formula & case & method & remark & projectile depth in the 0.8 fs snapshot [Å] & projectile depth in the 5 fs snapshot [Å] & projectile depth in the 9.2 fs snapshot [Å] & projectile depth in the 13.4 fs snapshot [Å] & projectile depth in the 17.6 fs snapshot [Å] & projectile depth in the 20.3 fs snapshot [Å] \\
\hline
hydroxylated α-cristobalite SiO$_2$(101) surface (4.9 ≡Si–OH per nm²) with HCl added at 2.5 per nm² & one impact of a neutral 50 eV Ar atom, incident along the normal, aimed at a point 0.1 Å from the highest Si atom, on a line that passes 1.16 Å from H 0.5 Å above the top and 0.81 Å from O 0.1 Å below the top, slab at 0 K, depths below the host's highest atom, negative above it & r2SCAN molecular dynamics & the slab is thin for this impact; one trajectory, not a mean & -3.85 & -3.20 & -2.55 & -1.90 & -1.27 & -0.92 \\